When C substituting for O near the a-HfO<sub>2</sub>/a-InGaZnO<sub>4</sub> interface (z = 6.1 Å into amorphous InGaZnO<sub>4</sub>, with z = 0 at interface 1) is calculated with HISS (remark: one site in one model; shallow levels aren't counted; includes a wider rearrangement of the stack), the Fermi-level-independent charge state in the band gap of amorphous InGaZnO<sub>4</sub> is 6 e.